Simulation summary

[Ni(C₄H₅NO₄)(H₂O)₃] dissolved in water, octahedral, triplet, ligand bound by 1 amine N and 2 carboxyl O; ligand, in any protonation state: L-aspartate | ωB97M-V/SMD//B3LYP-D4 with no outer waters | lowest Ni–O(carboxyl) Wiberg bond index 0.19 | largest nickel–carboxyl oxygen Wiberg bond order 0.20 | Ni-N(amine) bond order (Wiberg) 0.23 | Wiberg bond index (WBI) of the Ni–water bond 0.14